First-principles data

DFT-r2SCAN predicts that LaPtPd₂Ga₂ (space group Cmmm, No. 65) has a density of states within about 0.2 eV of the Fermi level of 0.454 states/eV per atom.

SevenNet-l3i5+D3(BJ) (machine-learned potential) gives Ga₄TeSe₂S (space group P3m1, No. 156) a bulk modulus of 29 GPa.

DFT-r2SCAN predicts that B3 HfN has a density of 10.92 g/cm³, a mean distance to the nearest neighbour of 2.119 Å, a lattice constant a of 4.893 Å and a shortest distance from Hf to another atom of 2.119 Å. When HfN (fcc, Fm-3m) is measured, the density is 13.84 g/cm³ (theoretical density).

MACE-MPA-0 (machine-learned potential) gives YCu₂GeP (space group I4mm, No. 107) a lowest optical phonon at the zone centre (negative if imaginary) of 52.66 cm⁻¹.

evGW0@PBEsol gives Mo₃S₄Se₂ (space group Cm, No. 8) (at a pressure of 2 GPa) a calculated smallest direct gap of 1.563 eV.

DD-RSH-CAM gives C₁₂H₈N₂O₄ (space group P1̄, No. 2) a calculated smallest direct gap of 4.953 eV.

rVV10 gives C₇H₁₃Cl₂N (space group P2₁2₁2₁, No. 19) a lowest optical phonon at the zone centre (negative if imaginary) of 30.38 cm⁻¹.

DFT (LDA) predicts that Hg₃Mg₅S₇Se (space group P3m1, No. 156) (biaxially strained by -1% in the (0001) plane) has a calculated smallest direct gap of 0.635 eV.

DFT-PBEsol predicts that TaRu₅Si₄ (space group P4/mmm, No. 123) has a volume of 12.9 Å³ per atom.

DFT-r2SCAN predicts that PbMgYTaO₆ (space group F4̄3m, No. 216) has a formation energy of -2.79 eV per atom.

DFT-r2SCAN gives B2 TiRu (space group Pm-3m) (-0.5% uniaxial strain along [111]) a calculated band gap of 0.00 eV. Experimentally, unstrained TiRu (B2, Pm-3m) has a band gap of 0 eV (a metal, no gap).

HISS gives Zn₄NiMnGa₂ (space group P4/mmm, No. 123) (remark: not the ground state) a calculated band gap of 0.00 eV.